Calculated properties

Within r2SCAN meta-GGA, NaMn2Te3 [P-3m1] is found to have an E_f of -0.67 eV per atom. Sr2HgSbO6 [C2/m] was studied in r2SCAN+rVV10, where its E_f equals -1.98 eV per atom. Al2CTe [I-42d] was studied in r2SCAN meta-GGA, where its E_f equals -0.26 eV per atom. TaV2O6N [Pa-3] was studied in r2SCAN meta-GGA, where its E_f equals -2.44 eV per atom. Within r2SCAN meta-GGA, NbMoGeSi3 [P4mm] is found to have an E_f of -0.37 eV per atom. PbNb6S8 [P-3] was studied in DFT (PBEsol), where its E_f equals -1.14 eV per atom. Within r2SCAN meta-GGA, MgRh3Zn2 [P-3m1] is found to have an E_f of -0.45 eV per atom. Within r2SCAN meta-GGA, TaCu3 [P4/mmm] is found to have an E_f of 0.09 eV per atom. AlTa3O6 [P6322] was studied in r2SCAN meta-GGA, where its E_f equals -2.68 eV per atom. MgTe9 [C2] was studied in r2SCAN+rVV10, where its E_f equals -0.17 eV per atom. Ca3HgTi4O12 [P21/m] was studied in r2SCANh, where its E_f equals -3.13 eV per atom. Within r2SCAN meta-GGA, Ca2AgTaO6 [P21/m] is found to have an E_f of -2.50 eV per atom. Within HSE06 hybrid DFT, La4BiO4I [P4/mmm] is found to have an E_f of -2.93 eV per atom. bismuth pyrotitanate (Bi2Ti2O7) [P41212] was studied in r2SCAN+U, where its E_f equals -2.43 eV per atom. Within r2SCAN meta-GGA, Na16Al8Ta5Nb3O40 [P1] is found to have an E_f of -2.81 eV per atom. RuN3F2 [P-1] was studied in r2SCAN+rVV10, where its E_f equals -0.92 eV per atom.